Computed values

At the r²SCAN+rVV10 level, an O atom (bonded to C; one of 5 alike) of intact adsorbed Cr(CO)6 on bare NiSi(010), in the setting Pnma, whose b is the shortest axis (coverage 0.89 per nm²) (remark: the thin slab distorts; the surface is metastable, as it has a lower form; at best metastable, as a reacted form is lower) shows a r(O-C) of 1.14 Å and a z − z(top heavy atom of the adsorbate-free surface) of 3.8 Å.